Calculated properties

| formula | symmetry | system | theory | mean atomic volume [Å3/atom] |
|---|---|---|---|---|
| ordered Mg0.25Zn0.75S | Pm | -2.4% strain applied along the [010] axis | GGA-PBEsol | 19.8 |
| ordered Hf0.75Ti0.25N | C2/m | - | PET-OMat-S (machine-learned potential) | 11.2 |